DFT results

SevenNet-0 (machine-learned potential) predicts that AlMg3Sr4 (P4/mmm, #123) has a volume of 35.3 Å³ per atom.
HSE06 predicts that Ru-site Pt (PtRu) (site 1 of 2) in 9R-BaO3Ru (1 out of 6) has a density of states within about 0.4 eV of the Fermi level of 0.325 states/eV per atom.
PBEsol gives a neutral La-on-Al antisite (5-fold site) in La2Ag4ZnAl3 (C222) (30-atom cell, from the pure elements) a formation energy of 1.37 eV.
vdW-DF3-opt1 predicts that P-site Ge (GeP) in In2PSb (P3m1, #156) (1 out of 9) has a density of states within about 0.4 eV of the Fermi level of 0.148 states/eV per atom.
r2SCAN gives a neutral Sn-on-Mg antisite defect (SnMg) (site 1 of 2) in Mg2O4SnZn (Pm, #6) (32-atom cell, chemical potentials of the pure elements) a formation energy of 4.08 eV.
r2SCAN predicts that the (11-20) surface of Al3CuPd2 (P-3m1, #164) (slab thickness = 6.4 Å) has a density of states within about 0.2 eV of the Fermi level of 0.374 states/eV per atom.
PBEsol+DMFT gives Pd-site Mn (MnPd) in NbPd2 (Immm, #71) (25% Mn-doped) a largest lasting moment of a d shell in the paramagnet of 3.391 μB and a largest instantaneous moment of a d shell of 3.577 μB.
SevenNet-0 (machine-learned potential) gives a neutral P interstitial (P_i) in Al3InP4 (P-4m2, #115) (64-atom cell, chemical potentials of the pure elements) a formation energy of 2.20 eV.
PBEsol gives a thin (10-11)-oriented layer of PtRh (approximately 9 Å thick, {533} in cubic notation, with nickel replacing the outermost platinum) a net magnetic moment of 0.15 μB per atom.
SevenNet-0 (machine-learned potential) predicts that In2BiSbO8 (Immm) has a transverse speed of sound in a polycrystal of 2.819 km/s and an elastic Debye temperature of 395.0 K.
WC predicts that the (101) surface of Ti4NiZn (P4/mmm) (11.4 Å film) (remark: doubtful: it includes the strain energy of another functional's geometry) has a surface energy of 2.45 J/m².
OFR2 gives HgMgSSe3Zn2 (Cm, #8) a theoretical band gap of 1.07 eV.